Formula  System  Method  Remark  Lowest resonant phonon-scattering frequency (sharp or broad, from the scattering phase shifts) [THz]
bromellite (beryllia)  In_Be, charge state +1  PBEsol (partly with r2SCAN force constants) + T-matrix  not checked against measurements; the defect's scattering is probably a little low; a charged defect's resonance can depend on the cell's size; from a small supercell, whose images affect the defect strongly  3.5